{"formula": "aqueous [AsO3(C2H4NO2)]²⁻ ion", "case": "distorted tetrahedral, singlet, ligand bound by 1 amine N; ligand, in any protonation state: glycinate", "xc": "ωB97M-V/SMD//B3LYP-D4 with no outer waters", "WBI of the As–N bond to the ligand's amino group": 0.46, "Wiberg bond index (WBI) of the As–oxo bond": 1.06}